cassiterite (SnO₂), tin–oxygen divacancy, charge -1, spin 1/2, about C1 symmetry, nucleus: Sn with 6 O at 1.93 to 2.13 Å, 2.09 Å from the atom with the most spin
functional: DD-PBE0 on HSE06 geometries
remark: the isotropic part lacks core polarization
a_iso(¹¹⁹Sn): 159 MHz
anisotropic part (A∥ − a)/2 of the ¹¹⁹Sn hyperfine interaction: 6.16 MHz